Calculated properties

HSE06 gives Al on Ga's site next to Ca on Ga's site in wurtzite GaN [P63mc] (charge 0, spin 1/2, about C1 symmetry, nucleus: Ca with 4 N at 2.20 to 2.26 Å, part of the defect, 2.26 Å from the atom with the most spin) a ⁴³Ca nuclear quadrupole coupling constant of -3.48 MHz, an EFG asymmetry (Vxx − Vyy)/Vzz of 0.27, a Voronoi spin population of the atom of 0.042 electrons, a net s-electron spin within the atom's projector augmented-wave sphere of 0.003 electrons, a spin-up minus spin-down p occupation in the atom's PAW sphere of 0.012 electrons and a d-orbital spin population in the atom's PAW sphere of 0.027 electrons.

DD-PBE0 on HSE06 geometries predicts that Al on Y's site next to Ca on Y's site in cubic Y2O3 [Ia-3] (charge 0, spin 1/2, on the Y site with 6 O at a mean 2.28 Å and the Y site with 6 O at a mean 2.28 Å, about C1 symmetry, nucleus: Ca with 6 O at 2.33 to 2.55 Å, part of the defect, 2.37 Å from the atom with the most spin) (remark: a lower, rearranged state exists) has a ⁴³Ca nuclear quadrupole coupling constant of -4.27 MHz and a Voronoi spin population of the atom of -0.004 electrons.

HSE06 gives Ca_Al-Ti_Al in wurtzite aluminium nitride [P6_3mc] (charge -1, spin 1/2, about Cs symmetry, nucleus: Ca with 5 N at 2.18 to 2.93 Å, part of the defect, 3.11 Å from the atom with the most spin) a ⁴³Ca nuclear quadrupole coupling constant of -2.05 MHz, an EFG asymmetry (Vxx − Vyy)/Vzz of 0.32 and a Voronoi spin population of the atom of 0.003 electrons.

HSE06 gives Ca on Al's site next to Ge on Al's site in α-Al2O3 [R-3c] (charge +1, spin 1/2, about C1 symmetry, nucleus: Ca with 6 O at 2.06 to 2.37 Å, part of the defect, 4.08 Å from the atom with the most spin) a ⁴³Ca nuclear quadrupole coupling constant of -5.39 MHz, an EFG asymmetry (Vxx − Vyy)/Vzz of 0.57, a Voronoi spin population of the atom of 0.015 electrons, a net s-electron spin within the atom's projector augmented-wave sphere of 0.003 electrons, a spin-up minus spin-down p occupation in the atom's PAW sphere of 0.006 electrons and a d-orbital spin population in the atom's PAW sphere of 0.009 electrons.